compound & space group & case & theory & result \\
\hline
ScMn3P3 & P21/m & - & r²SCAN+rVV10 & V/N 16.0 Å3/atom \\
Li1 S4 Sc1 Zn2 & #164 & - & r²SCAN+rVV10 & heat of formation -1.46 eV per atom \\
As4 Ge2 Mg1 Zn1 & #82 & light: sun, lifetime: 1, gap: HSE06, bands: semilocal & a photovoltaic cell's simulation (drift-diffusion, with HSE06's gap and AMSET on r²SCAN's bands) & photovoltaic efficiency η in sunlight 16.1 %; open-circuit voltage (V$_{OC}$) in sunlight 0.57 V; I$_{sc}$ per watt of incident sunlight 383 mA/W; fill factor under solar illumination 74 % \\
Al1 O6 Os1 Sr2 & #225 & - & r²SCAN & V/N 11.5 Å3/atom \\